optB88-vdW//rev-vdW-DF2 run on reaction Al(CH3CH(CH2)CH3)2(dmap)* → Al(CH3CH(CH2)CH3)(dmap)* + CH3CH(CH2)CH3* on Al/Cu-terminated θ-CuAl2(101), dmap: 1-dimethylamino-2-propoxide (remark: this method puts whole depositions too far uphill) finished: energy change of the surface reaction, each species adsorbed on its own = -0.31 eV
hybrid DFT (HSE06) run on cubic Y2O3 (Ia-3, No. 206), Ni dopant on an Y site (NiY), Y site, CN = 6 (O), d_avg = 2.28 Å, M = 1 μB (q = -2), 0 μB (q = -3), metastable at q = -3 (remark: it has rearranged away from the named sites; a lower electronic state was found; one charge would lose its carrier to a band; such values missed their lab check) finished: ΔE_rel at q = -2, initial geometry q = -3 = 1.41 eV, ΔE_rel at q = -3, initial geometry q = -2 = 1.65 eV
transition-state theory with Eckart tunneling on CCSD(T)//ωB97X-D3(BJ) run on the gas-phase silylation BBr3 + SiH2Cl2 → BBr2SiHCl2 + HBr (remark: not checked against measurements; its basis overbinds saddles with such heavy atoms, so the barrier is probably too low) finished: log₁₀[k∞(100 °C)/(cm³ molec⁻¹ s⁻¹)] = -36.2, log₁₀[k∞(200 °C)/(cm³ molec⁻¹ s⁻¹)] = -31.7, log₁₀[k∞(300 °C)/(cm³ molec⁻¹ s⁻¹)] = -28.7, log₁₀[k∞(400 °C)/(cm³ molec⁻¹ s⁻¹)] = -26.6
DFT (r2SCAN) run on α-quartz SiO2, Sc dopant on a Si site (ScSi) finished: number of unpaired electrons in the +3 charge state = 0.0
B3LYP-D4/C-PCM run on the first transition state in the aqueous cleavage of the Ge-Ge bond of Ge(OH)3-GeH3 (a cluster model of germanium) by water (helped by H3PO4), 3 further explicit waters, etchant at 1 mol/L, associative path; at this point: Ge-O forms and H transfer finished: interatomic distance r(Ge-Ge) for the bond to the departing group = 2.435 angstrom, imaginary-mode frequency νi (magnitude) = 506 cm⁻¹, d(Ge–O) of the forming bond = 2.417 angstrom, attack angle relative to the bond to the leaving group = 82 deg
LAK on r2SCAN geometries run on Br-doped In2O3 (Ia-3, 4.8×10²⁰ cm⁻³, 1.04% of O sites substituted), non-SOC calculation, ordered array of neutral impurities, host at its undoped r2SCAN lattice constants (remark: not checked against measurements) finished: EF relative to the CB edge (undoped host, rigid bands, equal number of added electrons) = 0.813 eV, D(EF) for rigid bands of the pure host at matched electron density = 1.1e+21 per eV per cm³
transition-state theory on r2SCAN+rVV10 run on La2Si2O7 glass, one Ne atom, at one cell's bottleneck, in a ring of 2 La, 3 Si and 5 O atoms, centred 0.88 Å from the nearest atom of the undisturbed glass, closest contact Ne to Si 2.48 Å (remark: not checked against measurements; a learned potential made the glass; bonds of the glass change; uncertain by an order of magnitude or more; a real film may be far more permeable) finished: log₁₀ gas permeability in mol·m/(m²·s·Pa), that cell, dilute limit, 25 °C = -37.0, log₁₀ gas permeability in mol·m/(m²·s·Pa), that cell, dilute limit, 200 °C = -28.5, log₁₀ gas permeability in mol·m/(m²·s·Pa), that cell, dilute limit, 400 °C = -24.2, log₁₀ gas permeability in mol·m/(m²·s·Pa), that cell, dilute limit, 900 °C = -19.8
r2SCAN+rVV10 run on MgAl2O4 glass, one He atom, at one cell's bottleneck, in a ring of 2 Al, 2 Mg and 4 O atoms, centred 1.87 Å from the nearest atom of the undisturbed glass, closest contact He to Al 2.05 Å (remark: not checked against measurements; a learned potential made the glass) finished: permeation energy barrier ΔE_perm (top of the easiest pathway through the glass, with the free gas as zero) = 1.23 eV, activation energy for diffusion, from the most stable site to the top of the easiest path through the glass = 1.18 eV, zero-point vibrational energy correction to the permeation barrier height = 0.08 eV